clean (111) surface of copper, RuO4 adsorbed on a full inhibitor layer of pyrrole (bound by pyrrole → C4H4N* + ½ H2; 4.0 per nm²), less one molecule per cell,, 1.48 nm² cell, gas at 10 Pa by transition-state theory on optB88-vdW//r2SCAN+rVV10 (remark: not checked against measurements; with estimated vibrations) => log10 of the equilibrium fractional coverage by the intact molecule, ignoring reactions (250 °C) 0.0
bare W(110), bis(ethylbenzene)molybdenum adsorbed, 1.13 nm² cell, gas at 10 Pa by transition-state theory on r2SCAN+rVV10 (remark: a lower, reacted state exists; a structure isn't fully relaxed; crowded by its periodic images; the adsorbed molecule has a nearly broken bond) => log10 of the equilibrium fractional coverage by the intact molecule, ignoring reactions (250 °C) 0.0
amorphous SiO₂ with 4.1×10¹⁴ OH/cm², MoF6 adsorbed on a full inhibitor layer of bis(dimethylamino)dimethylsilane (bound by SiMe2(NMe2)2 + H* → SiC4H12N* + C2H7N; 2.1 per nm²), less one molecule per cell,, 1.45 nm² cell, gas at 10 Pa by transition-state theory on optB88-vdW//r2SCAN+rVV10 (remark: not checked against measurements; its electronic state is in doubt; one patch of a glass that a learned potential made; the reference layer relaxed to a lower form; the slab has a lower form; with estimated vibrations) => log10 of the equilibrium fractional coverage by the intact molecule, ignoring reactions (400 °C) -7.7
amorphous HfO₂ with 6.7×10¹⁴ OH/cm², (cyclopentadienyl)tris(dimethylamido)hafnium adsorbed on a full inhibitor layer of isopropanol (bound by iPrOH + OH* → C3H7O* + H2O; 5.0 per nm²), less one molecule per cell,, 1.19 nm² cell, gas at 10 Pa by transition-state theory on HSE06-D3(BJ)//r2SCAN+rVV10 (remark: not checked against measurements; one patch of a glass that a learned potential made; with estimated vibrations) => log10 of the equilibrium fractional coverage by the intact molecule, ignoring reactions (250 °C) -8.9
hydroxylated m-ZrO₂(1̄11) surface (4.5 bridging OH/nm²), bis(ethylcyclopentadienyl)ruthenium adsorbed on a full inhibitor layer of trimethoxy(propyl)silane (bound by Si(nPr)(OMe)3 + H* → SiC5H13O2* + CH4O; 2.3 per nm²), less one molecule per cell,, 1.33 nm² cell, gas at 10 Pa by transition-state theory on HSE06-D3(BJ)//r2SCAN+rVV10 (remark: not checked against measurements; with estimated vibrations) => log10 of the equilibrium fractional coverage by the intact molecule, ignoring reactions (250 °C) -2.0
bare Mo(110), tetrakis(dimethylamido)hafnium adsorbed on a full inhibitor layer of 3-hexyne (bound by hexyne → C6H9* + ½ H2; 3.3 per nm²), 1.54 nm² cell, gas at 10 Pa by transition-state theory on r2SCAN+rVV10 (remark: not checked against measurements; with estimated vibrations) => log10 of the equilibrium fractional coverage by the intact molecule, ignoring reactions (250 °C) -8.7
clean (0001) surface of ruthenium, tetrakis(dimethylamido)molybdenum adsorbed, 1.01 nm² cell, gas at 10 Pa by transition-state theory on optB88-vdW//r2SCAN+rVV10 (remark: not checked against measurements; crowded by its periodic images) => log10 of the equilibrium fractional coverage by the intact molecule, ignoring reactions (250 °C) 0.0
clean (0001) surface of cobalt, bis(ethylcyclopentadienyl)ruthenium adsorbed on a full inhibitor layer of ethanol (bound by EtOH → C2H5O* + ½ H2; 5.4 per nm²), 1.47 nm² cell, gas at 10 Pa by transition-state theory on optB88-vdW//r2SCAN+rVV10 (remark: not checked against measurements; with estimated vibrations) => log10 of the equilibrium fractional coverage by the intact molecule, ignoring reactions (250 °C) -7.6